* HCHO adsorbed on Ru(0001) precovered with 0.6 cymene per nm², 1.59 nm² cell, cymene: p-cymene: r²SCAN+rVV10//rev-vdW-DF2 (remark: the same calculation in rev-vdW-DF2 missed its lab check on clean surfaces) adsorption energy (negative values indicate binding) -1.67 eV
* O3 adsorbed on Rh(211) precovered with 1.7 (MeCp) per nm², 1.78 nm² cell: rev-vdW-DF2 (remark: this method missed its lab check on clean surfaces; an adsorbed state may be short-lived; it may split as it lands; the layer has a lower arrangement that the search missed) adsorption energy (negative values indicate binding) -3.32 eV
* NH3 on N(CH3)2-precovered Mo(321) (3.6 N(CH3)2/nm²), 1.11 nm² of surface per periodic cell: optB88-vdW//rev-vdW-DF2 (remark: the same calculation in rev-vdW-DF2 missed its lab check on clean surfaces) adsorption energy (negative values indicate binding) -0.71 eV, coverage-induced change in adsorption energy from the clean surface (positive if weaker) 0.48 eV